At the revPBE+D3(BJ) level, the (112̄0) surface of AgSrAs (space group No. 194) (4.4 Å thick film) shows an E_vac − E_CBM of 2.92 eV.

At the HSE06 level, the (112̄0) surface of Al₂NP (space group No. 156) (7.0 Å thick film) shows an E_vac − E_CBM of 3.41 eV.

According to PBEsol, the (112̄0) surface of ZnMgO₂ (space group No. 156) (8.2 Å thick film) has an E_vac − E_CBM of 3.65 eV.

According to r²SCAN, the (11-20) surface of NaYS2 (space group R-3m) (4.0 Å film) has an E_vac − E_CBM of 2.24 eV.

At the PBE level, a neutral vacancy on the titanium sublattice (V_Ti) in a sheet of GaTiCl₆ (supercell of 32 atoms) shows an E_vac − E_CBM of 5.74 eV.

At the r²SCAN level, the (110) surface of tiemannite (mercury(II) selenide) (8.7 Å thick film) shows an E_vac − E_CBM of 4.71 eV.

According to PBE, the (010) surface of NbTaO₅ (space group No. 11) (5.7 Å thick film) has an E_vac − E_CBM of 3.79 eV.

According to LDA, the (112̄0) surface of AlIn₂Sb₃ (space group No. 156) (4.5 Å thick film) has an E_vac − E_CBM of 3.76 eV.